gaseous Hf(NEt2)3⁺, singlet, rearranged, cation of: tris(diethylamido)hafnium / ωB97X-D3(BJ) / shortest Hf–N interatomic distance 1.996 Å
the aqueous reaction NH3 + Al(OH)2(NHAl(OH)2(H2O))(H2O) → Al(OH)2(NH2)(H2O) + Al(OH)2(NH2)(H2O), undissociated molecules at 1 mol/L in pure water, no explicit solvent / LC-ωPBE-D3(BJ)/SMD//B3LYP-D4 (remark: checked against only a few measurements) / reaction Gibbs energy ΔrG at 25 °C -60.5 kJ/mol
Ni_Al at the Σ3 (112)[1-10] STGB in CsCl-type RuAl, substituting on the most open Al site, one solute atom per 0.87 nm² / DFT-r2SCAN (remark: not checked against measurements; the host has moments that may be an artifact; the solute has traded sites with a host atom; the solute relaxes over 1 Å off that site) / segregation energy relative to a substitutional site in bulk RuAl (negative = favorable segregation) -0.99 eV
Hf2CuSi4 in #63, r2SCAN structure, axes c < a < b / DFT-PBEsol / ballistic conductance per unit area across the (001) plane 0.362 ×10¹⁵ S/m² / ballistic conductance per unit area across the (100) plane 0.416 ×10¹⁵ S/m² / ballistic conductance per unit area across the (010) plane 0.177 ×10¹⁵ S/m² / ballistic conductance per unit area across the (110) plane 0.415 ×10¹⁵ S/m² / ballistic conductance per unit area across the (101) plane 0.350 ×10¹⁵ S/m² / ballistic conductance per unit area across the (011) plane 0.362 ×10¹⁵ S/m²
SiH3Cl adsorbed on Si-terminated NiSi2(111) precovered with 2.6 dmap per nm², 1.54 nm² cell, dmap: 1-dimethylamino-2-propoxide / RPBE//rev-vdW-DF2 (remark: the same calculation in rev-vdW-DF2 missed its lab check on clean surfaces; an adsorbed state may be short-lived; the clean surface's cell may differ in width) / change in adsorption energy relative to the clean surface (positive = weaker binding) 0.40 eV
gas-phase dissociation AlHMeCl⁻ → AlHCl⁻ + CH3 / ωB97M-V//ωB97X-D3(BJ) (remark: not checked against measurements) / dissociation energy D_0 2.29 eV
AlN in #186, silicon on the aluminum sublattice at a threading screw dislocation with b = [0001], Burgers vector [0001], line along [0001], lowest core structure found, one defect per 10.0 Å of line / DFT-r2SCAN (remark: this method missed its lab check in Si) / dislocation binding energy for a Fermi level 1.18 eV above the valence band maximum, positive if attractive 0.73 eV / dislocation binding energy for a Fermi level 3.33 eV above the valence band maximum, positive if attractive 1.94 eV
gaseous HfF(NH3), name: amminefluorohafnium / binary-encounter-Bethe (BEB) theory on Hartree-Fock orbitals with an ωB97M-V threshold (remark: not checked against measurements; its ionization threshold is unsure; Hartree-Fock's electronic state may differ from DFT's) / electron collisional ionisation rate coefficient in a Maxwellian plasma with kT_e = 2 eV 3.1e-15 m³/s / electron collisional ionisation rate coefficient in a Maxwellian plasma with kT_e = 3 eV 1.2e-14 m³/s / electron collisional ionisation rate coefficient in a Maxwellian plasma with kT_e = 5 eV 3.8e-14 m³/s / electron collisional ionisation rate coefficient in a Maxwellian plasma with kT_e = 10 eV 1.1e-13 m³/s
HCOOH adsorbed on bare α-Al2O3(0001), coverage 0.73 per nm², reacted: split into CHO2 (on Al) and H (on O), 1 O-H bond opened / rev-vdW-DF2//r2SCAN+rVV10 (remark: other products may be lower) / reactive adsorption energy relative to the gas-phase molecule (negative = exothermic) -2.20 eV
subsurface interstitial N under the Rh(111) surface, the most weakly bound atom of an adsorbed layer of 10.6 N atoms/nm² (6 per cell), with the others left on the surface, most stable site 2.15 to 4.3 Å deep / BEEF-vdW on rescaled rev-vdW-DF2 geometries (remark: the same calculation in rev-vdW-DF2 missed its lab check on pure metals; reference state: metastable, as a structure with two adatoms bonded lies lower) / relative energy vs. surface N 0.25 eV
a-MoO3 with 4.1 OH/nm² (Mo native oxide model), reaction O-H* + butanal → O-(butanal·H)*, 1.46 nm² cell, gas at 10 Pa / transition-state theory on ωB97M-V//r2SCAN+rVV10 (remark: r2SCAN+rVV10 missed its lab check on sticking probabilities; an upper limit; from a constrained structure, not a true saddle; one patch of a glass that a learned potential made; the product can fall back, so it assumes a further step that takes 1 s; with estimated vibrations) / lg(r_net / s⁻¹) per site, competing pathways excluded, T = 150 °C -3.5 / lg(r_net / s⁻¹) per site, competing pathways excluded, T = 250 °C -5.6 / lg(r_net / s⁻¹) per site, competing pathways excluded, T = 350 °C -7.1 / lg(r_net / s⁻¹) per site, competing pathways excluded, T = 450 °C -8.1
the reaction CH3CCHC(CH2)O* → CH3CCHCCH2* + O* on Ni/Si-terminated NiSi(111) / r2SCAN+rVV10//rev-vdW-DF2 (remark: not checked against measurements) / ΔE_rxn (species adsorbed separately) -1.45 eV
defect complex of an oxygen vacancy and an added hydrogen atom near the a-HfO2/a-InGaZn4O7 heterointerface, 5.4 Å into the amorphous HfO2 from interface 1 / DFT-HSE06 (remark: one site in one model; the passivant doesn't stay bonded at the defect; the defect moves or rebonds away from this site) / total spin moment in charge state +3 0.00 Bohr magnetons / shortest bond distance from the H atom, to a neighbouring O, charge state +3 0.969 Å / IAO charge on the hydrogen atom (q = +3) 0.40 e
polar Pca2₁ phase of ZrO2 with 6.25 cat.% Y and F on 3.12% of anion sites, stress-free, one quasi-random Zr30Y2O62F2 cell, uniform polarization reversal through the tetragonal structure / DFT-PBEsol (remark: not checked against measurements) / polarization reversal barrier 41.9 meV per formula unit / reaction energy of polarization switching, E_final − E_initial, without dopant rearrangement 9.8 meV per formula unit / half of the polarisation reversal 2P_s along the c-axis 50.4 μC/cm²
the reaction MoO2Cl* → MoOCl* + O* on Mo(110) precovered with 8.0 O per nm², 1.12 nm² cell / harmonic transition-state theory on rev-vdW-DF2 (remark: this method missed its lab check on clean surfaces' barriers; the layer rearranges into a higher form than its reference, and a lower one may exist; the barrier may be too high, as the path starts above the reactants' lowest state; the saddle has no imaginary mode on a rigid slab) / decadic logarithm of the forward rate coefficient in s⁻¹ at 200 °C 6.2 / decadic logarithm of the forward rate coefficient in s⁻¹ at 300 °C 7.3 / decadic logarithm of the forward rate coefficient in s⁻¹ at 400 °C 8.1
(111)-oriented SrTiO3/BaTiO3 perovskite superlattice, 1 and 3 cation planes in turn, stress-free, space group R3m, pseudocubic axes a ≤ b ≤ c / DFT-PBEsol (remark: not checked against measurements; omits the quantum motion that keeps real SrTiO3 non-polar) / average Ti polar off-centering along a 0.089 Å / b component of the average Ti polar displacement 0.089 Å / site-averaged Ti polar displacement δc 0.090 Å
monoclinic ZrO2, C dopant on an O site, charge +3, spin 1/2, on the O site with 3 Zr at a mean 2.09 Å, about C1 symmetry, nucleus: O with 4 Zr at 2.14 to 2.32 Å, 2.56 Å from the atom with the most spin / r2SCAN on HSE06 geometries (remark: in a test radical the isotropic part was over 25% off the all-electron value) / isotropic hyperfine interaction with the oxygen-17 nucleus -12.9 MHz / ¹⁷O anisotropic hfi parameter (A∥ − a)/2 -3.02 MHz
gaseous Hf(NEtMe)3⁻, anion of: tris(ethylmethylamido)hafnium / ωB97M-V//ωB97X-D3(BJ) (remark: more diffuse functions might bind the anion more) / spin multiplicity of the ground state 1
a-InGaZnO4 (cooling rate 270 K/ps), Zn atom (bonded to 3 O; 2.67 Å from the defect) at interstitial H (charge -1; as a hydroxyl; nearest metals Ga at 2.6 Å, Zn at 2.6 Å, Ga at 2.7 Å, Zn at 2.7 Å and In at 3.0 Å) / LAK on r2SCAN geometries (remark: such values missed their lab check; a learned potential made the glass; it may ionize in a larger cell; metals trap two of the electrons, and in HSE06 such forms are almost never as stable as charge +1; includes a lasting rearrangement of the glass) / ⁶⁷Zn C_Q 35.9 MHz
gas-phase dissociative electron attachment e⁻ + PhEt → CH2Ph⁻ + CH3, parent molecule: ethylbenzene / ωB97M-V//ωB97X-D3(BJ) (remark: not checked against measurements) / minimum energy thermochemically required for the reaction at 0 K 2.46 eV
gaseous SiCl3(NEt2), name: trichloro(diethylamino)silane / ωB97M-V//ωB97X-D3(BJ) / Cl(3p) character of the attached electron's orbital at the anion's equilibrium geometry 35 % / Si(3s) character of the attached electron's orbital at the anion's equilibrium geometry 27 % / Si(3p) character of the attached electron's orbital at the anion's equilibrium geometry 26 % / proportion of the additional electron's orbital in the relaxed negative ion not described by the free atoms' occupied shells 4 % / rms radius of the anion orbital holding the extra electron after geometry relaxation 2.1 Å
GaN (wurtzite), Er content 8.33% of cation sites, stress-free, one quasi-random Ga44Er4N48 cell, single domain / r2SCAN+rVV10 (remark: this method missed its lab check) / d33 piezoelectric coefficient 4.6 pm/V / d31 piezoelectric coefficient -2.2 pm/V / d15 piezoelectric coefficient -3.5 pm/V / d33,f (clamped film, along c) 3.21 pm/V
Cl-terminated Si(001)-(2×1), reaction SiH4(g) + Cl* → H* + SiH3Cl(g) (exchange with a surface group; the two bonds swap partners) at a surface Ge atom next to Si, 2.36 nm² cell / HSE06-D3(BJ)//r2SCAN+rVV10 (remark: not checked against measurements; includes a rearrangement after desorption; other bonds change too) / overall reaction barrier, maximum energy rise from any state to a subsequent state, including product desorption 1.34 eV
NiAl in #221, H atoms dispersed at random in the lattice interstices, 11.8 per 100 lattice sites, atoms at rest, averaged over directions / PBEsol + Kubo-Greenwood (remark: not checked against measurements) / residual resistivity ρ0 15.3 μΩ cm / residual resistivity per unit defect concentration 1.3 μΩ cm per % of sites